DFT results

hexagonal Zn2Ca2SiAs (space group P-6m2) was studied in r2SCAN, where its resistivity times mean free path, ρλ (in the basal plane) equals 16.59 10⁻¹⁶ Ω m², its resistivity times mean free path, ρλ (along c) equals 36.31 10⁻¹⁶ Ω m², its Poisson's ratio (Hill average) equals 0.242, its longitudinal speed of sound in a polycrystal equals 5.055 km/s, its transverse speed of sound in a polycrystal equals 2.949 km/s and its elastic Debye temperature equals 350.9 K. Within PBEsol, Y2ZrInN (space group P4/mmm) is found to have a resistivity times mean free path, ρλ (in the basal plane) of 14.74 10⁻¹⁶ Ω m², a resistivity times mean free path, ρλ (along c) of 19.56 10⁻¹⁶ Ω m², a Poisson's ratio (Hill average) of 0.233, a longitudinal speed of sound in a polycrystal of 5.592 km/s, a transverse speed of sound in a polycrystal of 3.301 km/s and an elastic Debye temperature of 399.7 K. Within r2SCAN, tetragonal tungsten monosulfide (WS) (space group I41md) (in the unit cell of NbS) is found to have a resistivity times mean free path, ρλ (in the basal plane) of 7.132 10⁻¹⁶ Ω m² and a resistivity times mean free path, ρλ (along c) of 14.63 10⁻¹⁶ Ω m². Within r2SCAN, tetragonal ZnVNb2 (space group P4/mmm) is found to have a resistivity times mean free path, ρλ (in the basal plane) of 8.042 10⁻¹⁶ Ω m² and a resistivity times mean free path, ρλ (along c) of 11.98 10⁻¹⁶ Ω m². hexagonal Cd2Lu (space group P6/mmm) was studied in r2SCAN, where its resistivity times mean free path, ρλ (in the basal plane) equals 12.93 10⁻¹⁶ Ω m² and its resistivity times mean free path, ρλ (along c) equals 7.453 10⁻¹⁶ Ω m². MoNiGa (space group I4mm) was studied in optPBE-vdW, where its resistivity times mean free path, ρλ (in the basal plane) equals 8.643 10⁻¹⁶ Ω m² and its resistivity times mean free path, ρλ (along c) equals 12.87 10⁻¹⁶ Ω m². cubic platinum (Pt) (space group Fm-3m) (biaxial ε∥ = +0.75%, (111) plane) was studied in optB86b-vdW, where its resistivity times mean free path, ρλ (in the basal plane) equals 3.716 10⁻¹⁶ Ω m², its resistivity times mean free path, ρλ (along c) equals 3.352 10⁻¹⁶ Ω m², its energy relative to the unstrained cell equals 1.543 meV/atom and its mean in-plane stress, positive in tension equals 2.235 GPa. Within r2SCAN, tetragonal Al2RuW (space group I4/mmm) is found to have a resistivity times mean free path, ρλ (in the basal plane) of 7.111 10⁻¹⁶ Ω m² and a resistivity times mean free path, ρλ (along c) of 7.491 10⁻¹⁶ Ω m². tetragonal Ru2PtTi (space group P4/mmm) (in the unit cell of TiPtNi2) was studied in PBEsol, where its resistivity times mean free path, ρλ (in the basal plane) equals 5.141 10⁻¹⁶ Ω m² and its resistivity times mean free path, ρλ (along c) equals 5.701 10⁻¹⁶ Ω m². Within r2SCAN, MoPt (space group P-6m2) (on the lattice of MoRu) is found to have a resistivity times mean free path, ρλ (in the basal plane) of 6.217 10⁻¹⁶ Ω m² and a resistivity times mean free path, ρλ (along c) of 6.284 10⁻¹⁶ Ω m². Within PBEsol, tetragonal Sn2ScMg (space group P4/mmm) is found to have a resistivity times mean free path, ρλ (in the basal plane) of 9.505 10⁻¹⁶ Ω m², a resistivity times mean free path, ρλ (along c) of 12.56 10⁻¹⁶ Ω m² and a Poisson's ratio (Hill average) of 0.365. Within r2SCAN, tetragonal GaNi2Zn (space group P4/mmm) is found to have a resistivity times mean free path, ρλ (in the basal plane) of 7.120 10⁻¹⁶ Ω m² and a resistivity times mean free path, ρλ (along c) of 7.263 10⁻¹⁶ Ω m². rhombohedral SnMo2N (space group R3m) was studied in r2SCAN, where its resistivity times mean free path, ρλ (in the basal plane) equals 10.60 10⁻¹⁶ Ω m². hexagonal CuYAs (space group P-6m2) was studied in PBEsol, where its resistivity times mean free path, ρλ (in the basal plane) equals 14.90 10⁻¹⁶ Ω m² and its resistivity times mean free path, ρλ (along c) equals 14.18 10⁻¹⁶ Ω m². Within r2SCAN, TiNbSi (space group I4mm) is found to have a resistivity times mean free path, ρλ (in the basal plane) of 13.87 10⁻¹⁶ Ω m² and a resistivity times mean free path, ρλ (along c) of 9.158 10⁻¹⁶ Ω m². Within PBEsol, hexagonal NiIrLa (space group P-6m2) is found to have a resistivity times mean free path, ρλ (in the basal plane) of 50.66 10⁻¹⁶ Ω m², a resistivity times mean free path, ρλ (along c) of 58.14 10⁻¹⁶ Ω m², a Poisson's ratio (Hill average) of 0.347, a longitudinal speed of sound in a polycrystal of 4.088 km/s, a transverse speed of sound in a polycrystal of 1.979 km/s and an elastic Debye temperature of 244.6 K.